Cu₃Sn [P6₃/mmc] by AM05 -> density of states N(E) averaged over approximately E_F ± 0.4 eV 0.256 states/eV per atom
Fe15GaAl4 [P4/mmm], Os substituting for Fe (site 3 of 6), 6.67% Os by PBEsol -> density of states N(E) averaged over approximately E_F ± 0.4 eV 0.770 states/eV per atom, spin polarisation near the Fermi level -25.98 %, cell spin magnetic moment 32.1 μB, maximum local spin moment 2.359 μB
C₂HfZr [P3m1], Ti_Zr defect (site 2 of 3), 1 out of 9 by r2SCAN -> density of states N(E) averaged over approximately E_F ± 0.4 eV 0.132 states/eV per atom
Sc₃Si₂ [P4/mbm] by LDA -> density of states N(E) averaged over approximately E_F ± 0.4 eV 0.934 states/eV per atom
9R-barium ruthenate by rev-vdW-DF2 -> density of states N(E) averaged over approximately E_F ± 0.4 eV 0.600 states/eV per atom
BaCu₂Si [C2/m] by HSE06 -> density of states N(E) averaged over approximately E_F ± 0.4 eV 0.306 states/eV per atom
C₂Ge₂Si₃ [Cm], C_Ge⁰ defect (site 1 of 4), supercell of 42 atoms by PBEsol -> density of states N(E) averaged over approximately E_F ± 0.4 eV 0.152 states/eV per atom
Sn₅Sr₃ [Cmcm], In_Sn defect (11-fold site), 1 out of 20 by PBEsol -> density of states N(E) averaged over approximately E_F ± 0.4 eV 0.418 states/eV per atom
Hf₂Pt₉Ti [P4/mmm], Va_Hf⁰ defect, supercell of 48 atoms by r2SCAN -> density of states N(E) averaged over approximately E_F ± 0.4 eV 0.365 states/eV per atom
MgTiCu4 [F-43m] by TM -> density of states N(E) averaged over approximately E_F ± 0.4 eV 0.666 states/eV per atom
As₃Mo₃Rb₂ [P-6m2], Mo_As⁰ defect (site 1 of 2), supercell of 32 atoms by HSE06 -> density of states N(E) averaged over approximately E_F ± 0.4 eV 0.290 states/eV per atom
CHf₃N₂Nb [I4mm], O_C defect, 1 out of 5 by r2SCAN -> density of states N(E) averaged over approximately E_F ± 0.4 eV 0.406 states/eV per atom
Al₄Mo₂Sc [I4/mmm] by SCAN -> density of states N(E) averaged over approximately E_F ± 0.4 eV 0.454 states/eV per atom
Co₂ScZr [Fm-3m] by PBEsol (remark: doubtful) -> density of states N(E) averaged over approximately E_F ± 0.4 eV 0.719 states/eV per atom, maximum local spin moment 0.683 μB
VNi2Al [P4/mmm], Cu substituting for Ni, 1 in 16 by PBEsol -> density of states N(E) averaged over approximately E_F ± 0.4 eV 0.890 states/eV per atom
MgSn₅ [P-62m] by LDA (remark: doubtful) -> density of states N(E) averaged over approximately E_F ± 0.4 eV 0.488 states/eV per atom